Relaxed structures from a DFT study of Ni at the coincidence interface of Mo(110) with TiN(001)

They can include metastable forms and reference structures, such as a clean host or a free molecule. Learned potentials proposed many of the starting structures, and made any amorphous part.

A periodic cell (Mo70N40NiTi40), relaxed in r2SCAN with the first 32 atoms held:
151
Lattice="8.1857 0 0 1.819 10.29 0 0 0 22.2019" pbc="T T T"
N 4.09 0.006 18.455
N 6.087 2.063 18.514
N 3.911 8.24 18.514
N 8.182 0.006 18.633
Ti 6.169 0.065 18.627
Ti 4.034 2.012 18.583
Ti 6.021 4.099 18.626
Ti 3.978 6.204 18.626
Ti 5.964 8.291 18.583
Ti 3.829 10.238 18.627
N 2.019 2.012 18.674
Ti 8.172 2.114 18.725
N 4.009 4.093 18.707
N 8.087 4.115 18.713
Ti 1.993 4.153 18.685
N 1.911 6.188 18.713
N 5.989 6.21 18.707
Ti 8.005 6.15 18.685
Ti 1.826 8.189 18.725
N 7.979 8.291 18.674
Mo 4.085 3.926 20.912
Mo 5.914 6.377 20.912
Mo 2.296 1.406 21.02
Mo 7.702 8.897 21.02
Mo 7.676 1.219 21.227
Mo 5.025 1.287 21.184
Mo 6.89 3.856 21.203
Mo 3.109 6.447 21.203
Mo 4.973 9.016 21.184
Mo 2.322 9.084 21.227
Mo 1.296 3.853 21.275
Mo 8.702 6.45 21.275
Mo 4.089 0.008 1.061
Mo 3.175 2.606 1.11
Mo 5.879 2.583 1.097
Mo 4.998 5.152 1.092
Mo 4.116 7.723 1.097
Mo 6.82 7.698 1.111
Mo 1.369 0.048 1.156
Mo 0.458 2.555 1.171
Mo 2.301 5.148 1.151
Mo 7.695 5.158 1.151
Mo 9.538 7.75 1.172
Mo 8.626 10.257 1.155
Mo 2.29 1.289 3.348
Mo 4.993 1.298 3.346
Mo 4.093 3.869 3.348
Mo 5.899 6.44 3.348
Mo 4.998 9.008 3.346
Mo 7.703 9.02 3.349
Mo 7.715 1.295 3.36
Mo 1.359 3.864 3.361
Mo 6.809 3.869 3.354
Mo 3.184 6.436 3.353
Mo 8.634 6.442 3.36
Mo 2.277 9.012 3.36
Mo 1.36 0.008 5.572
Mo 4.084 0.008 5.58
Mo 6.808 0.014 5.574
Mo 0.476 2.577 5.565
Mo 3.187 2.587 5.587
Mo 5.912 2.594 5.552
Mo 2.265 5.155 5.574
Mo 4.994 5.153 5.593
Mo 7.723 5.156 5.575
Mo 4.077 7.714 5.552
Mo 6.804 7.719 5.584
Mo 9.514 7.733 5.564
Mo 4.888 8.862 7.748
Mo 2.316 1.263 7.786
Mo 7.743 1.277 7.787
Mo 5.096 1.45 7.769
Mo 1.357 3.805 7.811
Mo 4.097 3.915 7.826
Mo 6.917 3.908 7.771
Mo 3.07 6.403 7.776
Mo 5.888 6.398 7.829
Mo 8.63 6.508 7.814
Mo 2.244 9.041 7.786
Mo 7.677 9.047 7.785
Ni 5.892 10.269 9.438
Mo 1.58 0.004 9.972
Mo 6.572 0.042 9.971
Mo 8.396 2.365 10.015
Mo 1.623 7.926 10.008
Mo 6.398 7.944 10.036
Mo 3.662 2.319 10.061
Mo 5.779 4.052 10.1
Mo 2.103 4.553 10.129
Mo 7.916 5.728 10.125
Mo 4.215 6.229 10.098
Ti 4.092 0.002 11.991
N 2.034 -0.001 12.125
N 6.149 0.008 12.129
Ti 6.09 2.063 12.132
Ti 3.918 8.234 12.126
Ti 8.183 0.003 12.177
Ti 1.984 2.093 12.173
N 4.022 2.061 12.173
N 8.138 2.079 12.207
N 1.867 8.223 12.203
N 5.984 8.234 12.159
Ti 8.023 8.208 12.175
N 1.956 4.147 12.295
Ti 3.994 4.149 12.259
N 6.038 4.098 12.256
Ti 8.096 4.107 12.266
Ti 6.012 6.147 12.253
Ti 1.907 6.194 12.256
N 3.968 6.199 12.255
N 8.052 6.151 12.294
N 4.092 0.003 14.236
Ti 6.134 0.012 14.253
N 8.185 0.004 14.307
Ti 4.039 2.045 14.288
N 1.998 2.06 14.329
N 6.09 2.058 14.284
Ti 8.141 2.063 14.317
Ti 1.862 8.236 14.314
N 3.913 8.241 14.28
N 8.003 8.239 14.328
Ti 5.962 8.253 14.287
Ti 3.867 10.288 14.252
Ti 1.958 4.127 14.383
N 3.999 4.119 14.375
Ti 6.041 4.104 14.356
N 8.091 4.12 14.382
N 1.911 6.179 14.38
Ti 3.961 6.195 14.356
N 6.003 6.18 14.372
Ti 8.044 6.174 14.384
N 2.042 0.005 16.441
Ti 4.089 0.006 16.444
N 6.139 0.007 16.441
N 4.043 2.058 16.45
N 5.956 8.242 16.449
Ti 8.184 0.005 16.483
Ti 1.992 2.049 16.515
Ti 6.098 2.049 16.461
N 8.141 2.058 16.493
N 1.951 4.117 16.541
Ti 3.995 4.112 16.533
N 6.049 4.122 16.504
Ti 8.099 4.108 16.517
Ti 1.901 6.193 16.519
N 3.951 6.18 16.503
Ti 6.005 6.19 16.533
N 8.049 6.184 16.541
N 1.858 8.243 16.493
Ti 3.901 8.252 16.459
Ti 8.008 8.253 16.511

A periodic cell (Mo70N40NiTi40), relaxed in r2SCAN with the first 32 atoms held:
151
Lattice="8.1857 0 0 1.819 10.29 0 0 0 22.2019" pbc="T T T"
N 4.09 0.006 18.455
N 6.087 2.063 18.514
N 3.911 8.24 18.514
N 8.182 0.006 18.633
Ti 6.169 0.065 18.627
Ti 4.034 2.012 18.583
Ti 6.021 4.099 18.626
Ti 3.978 6.204 18.626
Ti 5.964 8.291 18.583
Ti 3.829 10.238 18.627
N 2.019 2.012 18.674
Ti 8.172 2.114 18.725
N 4.009 4.093 18.707
N 8.087 4.115 18.713
Ti 1.993 4.153 18.685
N 1.911 6.188 18.713
N 5.989 6.21 18.707
Ti 8.005 6.15 18.685
Ti 1.826 8.189 18.725
N 7.979 8.291 18.674
Mo 4.085 3.926 20.912
Mo 5.914 6.377 20.912
Mo 2.296 1.406 21.02
Mo 7.702 8.897 21.02
Mo 7.676 1.219 21.227
Mo 5.025 1.287 21.184
Mo 6.89 3.856 21.203
Mo 3.109 6.447 21.203
Mo 4.973 9.016 21.184
Mo 2.322 9.084 21.227
Mo 1.296 3.853 21.275
Mo 8.702 6.45 21.275
Mo 5.885 2.548 1.097
Mo 3.179 2.57 1.108
Mo 2.307 5.111 1.149
Mo 5.001 5.115 1.092
Mo 4.122 7.688 1.093
Mo 6.824 7.659 1.105
Mo 5.909 10.264 1.059
Mo 1.368 0.012 1.157
Mo 0.459 2.519 1.165
Mo 7.698 5.122 1.153
Mo 9.546 7.712 1.169
Mo 8.629 10.22 1.154
Mo 2.288 1.227 3.342
Mo 5 1.229 3.344
Mo 4.11 3.796 3.349
Mo 5.904 6.37 3.349
Mo 5.011 8.936 3.337
Mo 7.717 8.943 3.334
Mo 7.717 1.232 3.362
Mo 1.369 3.794 3.358
Mo 6.819 3.802 3.353
Mo 3.196 6.368 3.353
Mo 8.646 6.369 3.36
Mo 2.291 8.942 3.353
Mo 5.899 10.175 5.529
Mo 0.457 2.483 5.573
Mo 3.187 2.497 5.578
Mo 5.904 2.464 5.577
Mo 2.306 5.042 5.565
Mo 5.021 5.048 5.601
Mo 7.737 5.051 5.553
Mo 1.359 7.631 5.56
Mo 4.098 7.625 5.563
Mo 6.82 7.614 5.581
Mo 3.177 10.195 5.555
Mo 8.65 10.177 5.56
Mo 4.924 1.031 7.659
Mo 8.722 6.346 7.747
Mo 2.271 1.175 7.779
Mo 7.73 1.156 7.78
Mo 1.391 3.713 7.81
Mo 4.169 3.727 7.833
Mo 6.93 3.828 7.802
Mo 3.156 6.272 7.752
Mo 5.931 6.319 7.834
Mo 4.931 8.825 7.821
Mo 2.274 8.927 7.792
Mo 7.7 8.853 7.81
Ni 5.931 2.143 9.459
Mo 3.453 2.285 9.966
Mo 8.42 2.415 9.989
Mo 3.61 10.133 9.965
Mo 8.401 10.117 9.974
Mo 2.16 4.599 10.079
Mo 7.789 6.042 10.127
Mo 4.129 6.505 10.12
Mo 1.686 7.903 10.058
Mo 6.148 8.315 10.085
Mo 5.807 4.433 10.172
Ti 6.066 2.124 12.04
Ti 4.076 0.071 12.064
N 6.138 0.067 12.133
Ti 8.181 0.056 12.14
N 4.004 2.127 12.123
N 2.022 0.065 12.176
Ti 1.964 2.13 12.182
N 8.12 2.135 12.159
Ti 3.966 4.213 12.212
Ti 8.083 4.182 12.182
N 1.849 8.274 12.24
Ti 3.891 8.318 12.202
N 5.951 8.319 12.233
Ti 7.99 8.269 12.2
N 1.934 4.211 12.263
N 6.013 4.18 12.261
Ti 1.89 6.242 12.286
N 8.024 6.225 12.287
N 3.938 6.269 12.293
Ti 5.982 6.271 12.295
N 4.079 0.057 14.24
Ti 2.029 0.049 14.295
Ti 6.128 0.062 14.271
N 8.168 0.054 14.298
N 1.987 2.107 14.327
Ti 4.032 2.1 14.278
N 6.078 2.103 14.267
Ti 8.12 2.11 14.27
Ti 6.029 4.146 14.335
Ti 1.843 8.284 14.342
N 3.897 8.285 14.326
Ti 5.949 8.304 14.324
N 7.991 8.285 14.344
Ti 1.943 4.166 14.368
N 3.985 4.162 14.357
N 8.078 4.162 14.354
N 1.894 6.224 14.387
Ti 3.945 6.232 14.375
N 5.989 6.221 14.39
Ti 8.03 6.214 14.378
Ti 4.085 0.032 16.441
N 6.134 0.029 16.445
N 4.038 2.081 16.446
N 2.034 0.03 16.454
Ti 8.175 0.035 16.489
Ti 1.983 2.077 16.502
Ti 6.095 2.074 16.463
N 8.133 2.082 16.479
N 1.944 4.139 16.534
Ti 3.99 4.129 16.537
N 6.042 4.14 16.497
Ti 8.091 4.126 16.522
Ti 1.893 6.208 16.518
N 3.945 6.198 16.512
Ti 6.001 6.204 16.534
N 8.043 6.203 16.54
N 1.851 8.267 16.506
Ti 3.891 8.274 16.466
N 5.95 8.263 16.464
Ti 8.005 8.273 16.516

A periodic cell (Mo70N40NiTi40), relaxed in r2SCAN with the first 32 atoms held:
151
Lattice="8.1857 0 0 1.819 10.29 0 0 0 22.2019" pbc="T T T"
N 4.09 0.006 18.455
N 6.087 2.063 18.514
N 3.911 8.24 18.514
N 8.182 0.006 18.633
Ti 6.169 0.065 18.627
Ti 4.034 2.012 18.583
Ti 6.021 4.099 18.626
Ti 3.978 6.204 18.626
Ti 5.964 8.291 18.583
Ti 3.829 10.238 18.627
N 2.019 2.012 18.674
Ti 8.172 2.114 18.725
N 4.009 4.093 18.707
N 8.087 4.115 18.713
Ti 1.993 4.153 18.685
N 1.911 6.188 18.713
N 5.989 6.21 18.707
Ti 8.005 6.15 18.685
Ti 1.826 8.189 18.725
N 7.979 8.291 18.674
Mo 4.085 3.926 20.912
Mo 5.914 6.377 20.912
Mo 2.296 1.406 21.02
Mo 7.702 8.897 21.02
Mo 7.676 1.219 21.227
Mo 5.025 1.287 21.184
Mo 6.89 3.856 21.203
Mo 3.109 6.447 21.203
Mo 4.973 9.016 21.184
Mo 2.322 9.084 21.227
Mo 1.296 3.853 21.275
Mo 8.702 6.45 21.275
Mo 4.07 0.005 1.058
Mo 3.154 2.6 1.105
Mo 5.858 2.578 1.091
Mo 2.281 5.143 1.146
Mo 4.978 5.146 1.087
Mo 7.675 5.157 1.141
Mo 4.098 7.721 1.093
Mo 6.801 7.696 1.104
Mo 1.349 0.045 1.153
Mo 8.62 2.551 1.165
Mo 9.52 7.749 1.163
Mo 8.607 10.254 1.151
Mo 2.243 1.288 3.342
Mo 4.946 1.295 3.339
Mo 7.672 1.289 3.349
Mo 1.32 3.858 3.349
Mo 4.052 3.862 3.333
Mo 6.767 3.863 3.344
Mo 3.149 6.429 3.342
Mo 5.861 6.43 3.335
Mo 8.597 6.434 3.348
Mo 4.966 9 3.338
Mo 7.667 9.007 3.337
Mo 2.241 9.006 3.352
Mo 5.824 2.579 5.525
Mo 8.578 2.578 5.548
Mo 7.662 5.147 5.549
Mo 4.052 7.699 5.535
Mo 9.486 7.705 5.53
Mo 1.301 0.007 5.554
Mo 6.734 0.001 5.558
Mo 3.113 2.579 5.585
Mo 2.223 5.138 5.559
Mo 4.939 5.14 5.575
Mo 6.764 7.703 5.579
Mo 5.835 10.285 5.55
Mo 7.575 1.334 7.704
Mo 6.793 3.888 7.738
Mo 4.917 8.91 7.75
Mo 2.197 8.967 7.664
Mo 2.159 1.318 7.804
Mo 4.866 1.288 7.814
Mo 1.251 3.855 7.785
Mo 4.036 3.879 7.832
Mo 3.08 6.394 7.775
Mo 5.845 6.388 7.828
Mo 8.599 6.466 7.781
Mo 7.632 8.995 7.781
Ni 0.313 0.018 9.596
Mo 1.682 7.757 9.927
Mo 6.05 0.202 10.001
Mo 8.244 2.539 9.971
Mo 5.798 4.025 10.121
Mo 2.203 4.398 10.094
Mo 7.812 5.772 10.087
Mo 4.239 6.215 10.101
Mo 6.258 8.179 10.079
Mo 4.425 10.271 10.08
Mo 3.912 2.149 10.179
Ti 0.061 0.001 12.034
N 1.908 8.228 12.139
Ti 3.953 8.231 12.149
Ti 8.063 8.21 12.129
N 2.113 0.004 12.18
N 6.21 0.006 12.178
Ti 2.021 2.092 12.177
Ti 6.139 2.066 12.175
N 8.186 2.075 12.151
Ti 8.13 4.116 12.232
Ti 1.927 6.187 12.196
Ti 6.04 6.159 12.241
N 6.028 8.226 12.237
Ti 6.005 10.286 12.213
N 4.075 2.079 12.277
N 1.984 4.144 12.278
N 6.065 4.106 12.287
Ti 4.016 4.154 12.277
N 3.991 6.202 12.263
N 8.071 6.155 12.27
N 0.035 0.004 14.286
Ti 2.069 0 14.287
N 4.124 0.004 14.302
Ti 6.188 0.006 14.293
N 2.027 2.066 14.334
Ti 4.069 2.065 14.329
N 6.127 2.06 14.31
Ti 8.174 2.055 14.299
Ti 1.885 8.244 14.299
N 3.938 8.242 14.286
Ti 5.996 8.236 14.324
N 8.037 8.236 14.323
Ti 1.979 4.131 14.378
N 4.021 4.128 14.389
Ti 6.068 4.112 14.374
N 8.118 4.118 14.369
N 1.932 6.186 14.356
Ti 3.982 6.197 14.358
N 6.028 6.177 14.376
Ti 8.069 6.176 14.376
Ti 4.106 0.005 16.442
Ti 0.013 0.005 16.493
N 2.053 0.007 16.455
N 6.158 0.004 16.455
Ti 2 2.053 16.514
N 4.058 2.064 16.469
Ti 6.122 2.053 16.466
N 8.157 2.058 16.489
N 1.963 4.12 16.539
Ti 4.006 4.118 16.54
N 6.063 4.122 16.511
Ti 8.114 4.111 16.516
Ti 1.912 6.195 16.515
N 3.964 6.181 16.505
Ti 6.019 6.188 16.541
N 8.063 6.184 16.537
N 1.872 8.245 16.486
N 5.972 8.238 16.463
Ti 8.03 8.248 16.517
Ti 3.909 8.251 16.457

A periodic cell (Mo69N40NiTi40), relaxed in r2SCAN with the first 32 atoms held:
150
Lattice="8.1857 0 0 1.819 10.29 0 0 0 22.2019" pbc="T T T"
N 4.09 0.006 18.455
N 6.087 2.063 18.514
N 3.911 8.24 18.514
N 8.182 0.006 18.633
Ti 6.169 0.065 18.627
Ti 4.034 2.012 18.583
Ti 6.021 4.099 18.626
Ti 3.978 6.204 18.626
Ti 5.964 8.291 18.583
Ti 3.829 10.238 18.627
N 2.019 2.012 18.674
Ti 8.172 2.114 18.725
N 4.009 4.093 18.707
N 8.087 4.115 18.713
Ti 1.993 4.153 18.685
N 1.911 6.188 18.713
N 5.989 6.21 18.707
Ti 8.005 6.15 18.685
Ti 1.826 8.189 18.725
N 7.979 8.291 18.674
Mo 4.085 3.926 20.912
Mo 5.914 6.377 20.912
Mo 2.296 1.406 21.02
Mo 7.702 8.897 21.02
Mo 7.676 1.219 21.227
Mo 5.025 1.287 21.184
Mo 6.89 3.856 21.203
Mo 3.109 6.447 21.203
Mo 4.973 9.016 21.184
Mo 2.322 9.084 21.227
Mo 1.296 3.853 21.275
Mo 8.702 6.45 21.275
Mo 4.098 0.003 1.076
Mo 3.184 2.602 1.123
Mo 5.888 2.578 1.109
Mo 5.006 5.15 1.105
Mo 4.125 7.723 1.108
Mo 6.827 7.697 1.125
Mo 1.376 0.042 1.172
Mo 0.467 2.552 1.181
Mo 2.312 5.146 1.158
Mo 7.703 5.157 1.161
Mo 9.546 7.748 1.185
Mo 8.637 10.254 1.169
Mo 2.307 1.281 3.37
Mo 5.009 1.29 3.37
Mo 7.731 1.288 3.385
Mo 1.372 3.858 3.381
Mo 4.112 3.861 3.366
Mo 6.821 3.864 3.369
Mo 3.203 6.434 3.374
Mo 5.913 6.441 3.373
Mo 8.651 6.44 3.379
Mo 2.299 9.005 3.389
Mo 5.021 9.003 3.381
Mo 7.724 9.01 3.375
Mo 1.392 0 5.611
Mo 0.479 2.57 5.578
Mo 3.21 2.578 5.612
Mo 5.923 2.572 5.589
Mo 2.305 5.146 5.581
Mo 5.018 5.153 5.614
Mo 7.733 5.15 5.594
Mo 1.368 7.724 5.598
Mo 4.134 7.728 5.617
Mo 6.836 7.718 5.642
Mo 5.937 10.277 5.622
Mo 8.646 10.288 5.609
Mo 2.313 1.282 7.802
Mo 7.744 1.252 7.818
Mo 1.369 3.813 7.805
Mo 4.123 3.888 7.848
Mo 6.913 3.885 7.779
Mo 3.141 6.413 7.785
Mo 8.712 6.44 7.8
Mo 2.288 9.026 7.809
Mo 5.059 1.342 7.86
Mo 5.927 6.427 7.92
Mo 7.722 8.943 7.906
Mo 5.004 8.985 7.934
Mo 6.44 0.168 9.923
Mo 3.718 2.057 10.021
Mo 8.344 2.461 9.991
Mo 1.757 7.846 10.012
Mo 3.561 10.177 9.968
Mo 5.76 4.067 10.089
Mo 2.176 4.533 10.095
Mo 7.768 5.876 10.058
Mo 4.245 6.236 10.081
Ni 6.005 8.201 10.196
Ti 4.077 0.005 12.023
N 6.128 0.004 12.116
Ti 8.165 0.009 12.087
Ti 1.983 2.089 12.12
Ti 6.076 2.062 12.115
Ti 3.9 8.243 12.138
Ti 7.971 8.231 12.068
N 2.016 0.002 12.151
N 4.016 2.055 12.191
N 8.131 2.087 12.179
Ti 3.98 4.136 12.203
N 6.025 4.106 12.247
Ti 8.082 4.134 12.182
Ti 1.887 6.201 12.198
Ti 5.991 6.187 12.207
N 8.018 6.182 12.241
N 1.835 8.237 12.186
N 5.949 8.25 12.167
N 1.944 4.152 12.257
N 3.951 6.202 12.261
N 4.08 0.008 14.22
Ti 2.031 0.006 14.261
Ti 6.128 0.009 14.255
N 8.171 0.01 14.27
N 1.985 2.067 14.305
Ti 4.029 2.051 14.288
N 6.081 2.061 14.269
Ti 8.131 2.068 14.293
Ti 1.948 4.129 14.347
Ti 6.029 4.111 14.333
N 8.08 4.128 14.343
N 1.895 6.186 14.35
Ti 3.949 6.196 14.348
N 5.99 6.184 14.346
Ti 8.028 6.188 14.346
Ti 1.841 8.246 14.287
N 3.893 8.247 14.278
N 7.991 8.244 14.288
Ti 5.949 8.254 14.311
N 3.987 4.124 14.352
N 2.033 0.01 16.439
Ti 4.084 0.009 16.434
N 6.135 0.007 16.433
N 4.037 2.062 16.445
Ti 6.096 2.053 16.45
N 5.951 8.244 16.445
Ti 3.891 8.252 16.449
Ti 8.177 0.009 16.478
Ti 1.982 2.057 16.501
N 8.135 2.061 16.478
N 1.944 4.122 16.523
Ti 3.987 4.116 16.53
N 6.043 4.124 16.492
Ti 8.094 4.112 16.506
Ti 1.892 6.193 16.506
N 3.944 6.181 16.496
Ti 6.002 6.189 16.523
N 8.043 6.186 16.522
N 1.851 8.247 16.477
Ti 8.005 8.252 16.507

A periodic cell (Mo70N40NiTi40), relaxed in r2SCAN with the first 32 atoms held:
151
Lattice="8.1857 0 0 1.819 10.29 0 0 0 22.2019" pbc="T T T"
N 4.09 0.006 18.455
N 6.087 2.063 18.514
N 3.911 8.24 18.514
N 8.182 0.006 18.633
Ti 6.169 0.065 18.627
Ti 4.034 2.012 18.583
Ti 6.021 4.099 18.626
Ti 3.978 6.204 18.626
Ti 5.964 8.291 18.583
Ti 3.829 10.238 18.627
N 2.019 2.012 18.674
Ti 8.172 2.114 18.725
N 4.009 4.093 18.707
N 8.087 4.115 18.713
Ti 1.993 4.153 18.685
N 1.911 6.188 18.713
N 5.989 6.21 18.707
Ti 8.005 6.15 18.685
Ti 1.826 8.189 18.725
N 7.979 8.291 18.674
Mo 4.085 3.926 20.912
Mo 5.914 6.377 20.912
Mo 2.296 1.406 21.02
Mo 7.702 8.897 21.02
Mo 7.676 1.219 21.227
Mo 5.025 1.287 21.184
Mo 6.89 3.856 21.203
Mo 3.109 6.447 21.203
Mo 4.973 9.016 21.184
Mo 2.322 9.084 21.227
Mo 1.296 3.853 21.275
Mo 8.702 6.45 21.275
Mo 3.151 2.573 1.106
Mo 5.853 2.552 1.091
Mo 2.275 5.115 1.149
Mo 4.97 5.118 1.086
Mo 7.667 5.124 1.147
Mo 4.094 7.689 1.092
Mo 6.793 7.66 1.102
Mo 8.6 10.225 1.149
Mo 5.883 10.267 1.059
Mo 1.341 0.014 1.152
Mo 8.615 2.522 1.165
Mo 9.515 7.716 1.165
Mo 2.231 1.232 3.339
Mo 4.942 1.232 3.34
Mo 1.306 3.803 3.349
Mo 4.045 3.804 3.346
Mo 6.752 3.811 3.345
Mo 3.139 6.374 3.347
Mo 5.849 6.374 3.341
Mo 2.23 8.946 3.346
Mo 4.955 8.941 3.335
Mo 7.661 8.945 3.332
Mo 7.655 1.233 3.35
Mo 8.586 6.377 3.357
Mo 8.541 2.498 5.549
Mo 7.639 5.056 5.54
Mo 3.094 10.186 5.524
Mo 5.84 10.183 5.529
Mo 3.096 2.509 5.558
Mo 5.805 2.478 5.562
Mo 2.212 5.06 5.563
Mo 4.924 5.058 5.597
Mo 4.028 7.62 5.559
Mo 6.739 7.622 5.579
Mo 9.464 7.635 5.552
Mo 8.554 10.188 5.561
Mo 2.122 1.121 7.624
Mo 4.828 1.102 7.715
Mo 1.215 3.768 7.749
Mo 8.607 6.371 7.737
Mo 7.586 1.167 7.785
Mo 6.733 3.731 7.802
Mo 3.05 6.318 7.759
Mo 4.89 8.816 7.83
Mo 2.179 8.929 7.775
Mo 7.625 8.885 7.803
Mo 4.011 3.806 7.877
Mo 5.87 6.295 7.853
Ni 2.421 2.323 9.571
Mo 3.611 10.038 9.887
Mo 6.426 0.011 10.032
Mo 8.075 2.463 9.977
Mo 2.003 4.748 10.03
Mo 1.618 7.913 10.038
Mo 4.739 2.156 10.094
Mo 7.875 5.979 10.149
Mo 4.157 6.383 10.113
Mo 6.184 8.285 10.072
Mo 5.902 4.341 10.228
Ti 2.069 2.116 11.983
Ti 0.064 0.046 12.113
Ti 4.14 0.049 12.09
N 2.095 0.062 12.121
N 6.215 0.037 12.21
N 4.127 2.102 12.176
Ti 6.206 2.108 12.23
N 8.223 2.117 12.177
N 2.003 4.182 12.19
Ti 4.013 4.184 12.229
Ti 8.145 4.164 12.223
N 1.88 8.265 12.222
Ti 3.928 8.306 12.154
N 5.99 8.303 12.229
Ti 8.03 8.26 12.186
N 6.079 4.187 12.32
Ti 1.936 6.232 12.268
N 8.061 6.218 12.308
N 3.978 6.256 12.269
Ti 6.019 6.255 12.315
N 4.123 0.044 14.248
N 0.033 0.041 14.294
Ti 6.18 0.036 14.309
Ti 2.069 0.052 14.285
N 2.039 2.097 14.31
Ti 4.074 2.086 14.292
N 6.128 2.094 14.329
Ti 8.194 2.094 14.309
Ti 1.882 8.276 14.336
N 3.931 8.282 14.304
Ti 5.982 8.294 14.32
N 8.029 8.271 14.348
Ti 1.989 4.142 14.35
N 4.029 4.156 14.36
Ti 6.073 4.154 14.369
N 8.128 4.153 14.367
N 1.932 6.207 14.377
Ti 3.978 6.225 14.362
N 6.021 6.219 14.401
Ti 8.067 6.209 14.391
N 2.056 0.025 16.448
Ti 4.101 0.027 16.439
Ti 0.018 0.025 16.489
N 6.156 0.021 16.46
Ti 2.007 2.072 16.518
N 4.058 2.078 16.454
Ti 6.118 2.07 16.462
N 8.159 2.074 16.489
N 1.967 4.133 16.529
Ti 4.007 4.127 16.531
N 6.065 4.139 16.513
Ti 8.12 4.123 16.518
Ti 1.914 6.204 16.514
N 3.963 6.195 16.508
Ti 6.018 6.202 16.536
N 8.063 6.199 16.544
N 1.871 8.261 16.501
Ti 3.909 8.269 16.463
N 5.969 8.259 16.465
Ti 8.024 8.266 16.526

A periodic cell (Mo69N40NiTi40), relaxed in r2SCAN with the first 32 atoms held:
150
Lattice="8.1857 0 0 1.819 10.29 0 0 0 22.2019" pbc="T T T"
N 4.09 0.006 18.455
N 6.087 2.063 18.514
N 3.911 8.24 18.514
N 8.182 0.006 18.633
Ti 6.169 0.065 18.627
Ti 4.034 2.012 18.583
Ti 6.021 4.099 18.626
Ti 3.978 6.204 18.626
Ti 5.964 8.291 18.583
Ti 3.829 10.238 18.627
N 2.019 2.012 18.674
Ti 8.172 2.114 18.725
N 4.009 4.093 18.707
N 8.087 4.115 18.713
Ti 1.993 4.153 18.685
N 1.911 6.188 18.713
N 5.989 6.21 18.707
Ti 8.005 6.15 18.685
Ti 1.826 8.189 18.725
N 7.979 8.291 18.674
Mo 4.085 3.926 20.912
Mo 5.914 6.377 20.912
Mo 2.296 1.406 21.02
Mo 7.702 8.897 21.02
Mo 7.676 1.219 21.227
Mo 5.025 1.287 21.184
Mo 6.89 3.856 21.203
Mo 3.109 6.447 21.203
Mo 4.973 9.016 21.184
Mo 2.322 9.084 21.227
Mo 1.296 3.853 21.275
Mo 8.702 6.45 21.275
Mo 4.085 0.008 1.073
Mo 3.173 2.605 1.123
Mo 5.876 2.582 1.109
Mo 4.996 5.148 1.106
Mo 4.114 7.721 1.107
Mo 6.818 7.694 1.119
Mo 1.363 0.048 1.167
Mo 0.452 2.554 1.184
Mo 2.298 5.142 1.164
Mo 7.692 5.157 1.163
Mo 9.538 7.747 1.179
Mo 8.623 10.256 1.168
Mo 2.276 1.292 3.371
Mo 4.986 1.298 3.373
Mo 7.705 1.299 3.386
Mo 1.354 3.86 3.388
Mo 4.092 3.861 3.379
Mo 6.798 3.867 3.384
Mo 3.18 6.431 3.373
Mo 5.894 6.434 3.372
Mo 8.629 6.437 3.384
Mo 2.275 9.008 3.379
Mo 4.998 9.004 3.364
Mo 7.703 9.014 3.362
Mo 1.36 0.009 5.596
Mo 4.078 0.005 5.581
Mo 6.803 0.001 5.593
Mo 3.18 2.588 5.63
Mo 5.893 2.588 5.628
Mo 8.625 2.583 5.607
Mo 2.271 5.143 5.609
Mo 4.982 5.14 5.642
Mo 7.706 5.137 5.609
Mo 4.082 7.721 5.579
Mo 6.799 7.71 5.61
Mo 9.528 7.721 5.582
Mo 2.283 1.302 7.811
Mo 5.018 1.285 7.843
Mo 7.72 1.269 7.812
Mo 1.308 3.831 7.827
Mo 3.105 6.427 7.806
Mo 5.894 6.45 7.807
Mo 8.64 6.474 7.826
Mo 2.256 9.034 7.8
Mo 4.955 8.976 7.845
Mo 7.709 9.004 7.789
Mo 6.81 3.891 7.901
Mo 4.121 3.906 7.957
Mo 6.419 0.11 9.959
Mo 3.727 2.078 9.961
Mo 8.336 2.425 9.998
Mo 1.649 7.869 9.997
Mo 6.262 8.22 10.019
Mo 3.605 10.144 9.951
Mo 2.079 4.575 10.102
Mo 7.861 5.747 10.075
Mo 4.304 6.236 10.058
Ni 5.9 4.013 10.288
Ti 4.099 0.009 12.022
Ti 0.005 0.005 12.099
Ti 2.007 2.085 12.08
Ti 6.09 2.072 12.069
Ti 3.922 8.23 12.078
Ti 8.011 8.215 12.112
N 2.041 0.001 12.151
N 6.157 0.013 12.156
N 4.043 2.063 12.158
N 8.152 2.077 12.183
Ti 4.025 4.126 12.185
Ti 8.095 4.114 12.217
Ti 1.914 6.185 12.2
N 3.98 6.189 12.236
Ti 6.013 6.159 12.204
N 1.863 8.223 12.187
N 5.98 8.248 12.19
N 1.973 4.138 12.254
N 6.046 4.107 12.263
N 8.043 6.162 12.266
N 4.096 0.009 14.223
N 0.002 0.005 14.272
Ti 2.046 0.001 14.258
Ti 6.144 0.012 14.265
N 2.003 2.061 14.295
Ti 4.046 2.053 14.281
N 6.098 2.059 14.261
Ti 8.146 2.061 14.287
Ti 1.969 4.121 14.345
N 4.005 4.122 14.34
Ti 3.966 6.189 14.328
N 6.007 6.183 14.346
Ti 1.864 8.239 14.29
N 3.914 8.24 14.269
N 8.008 8.24 14.305
Ti 5.963 8.254 14.284
Ti 6.045 4.112 14.364
N 8.099 4.12 14.351
N 1.916 6.178 14.35
Ti 8.046 6.178 14.362
N 2.043 0.007 16.434
Ti 4.09 0.007 16.433
N 6.142 0.006 16.436
N 4.046 2.06 16.441
N 5.958 8.243 16.444
Ti 0.001 0.006 16.473
Ti 1.992 2.052 16.508
Ti 6.104 2.051 16.457
N 8.143 2.057 16.478
N 1.954 4.117 16.522
Ti 3.994 4.114 16.526
N 6.051 4.121 16.496
Ti 8.105 4.109 16.503
Ti 1.904 6.192 16.506
N 3.954 6.181 16.49
Ti 6.008 6.189 16.524
N 8.052 6.184 16.528
N 1.861 8.244 16.477
Ti 8.014 8.25 16.505
Ti 3.899 8.251 16.458
